DFT (PBE) run on tetragonal Al4 Pt2 Sc1 (P4/mmm, tetragonal) finished: net spin moment = 0.00 μ_B/atom
DFT (PBE) run on K4CrS4 (P-421c) finished: net spin moment = 0.00 μ_B/atom
DFT (r2SCAN) run on GdMg5Ag4 (C2/m) (remark: the magnetic order is undecided) finished: net spin moment = 0.00 μ_B/atom
hybrid DFT (HSE06) run on hexagonal Au1 Bi1 K1 (P63/mmc, hexagonal) finished: net spin moment = 0.14 μ_B/atom
r2SCAN+D4 run on C2SbH7 (Pmn21) finished: net spin moment = 0.00 μ_B/atom
DFT (PBE) run on Rb2CeCl6 (Fm-3m) finished: net spin moment = 0.00 μ_B/atom
DFT (r2SCAN) run on trigonal La1 Li1 O8 S2 (P-3m1, trigonal) finished: net spin moment = 0.00 μ_B/atom
DFT (r2SCAN) run on La3Ir9Ge4Si2 (P-62m) finished: net spin moment = 0.00 μ_B/atom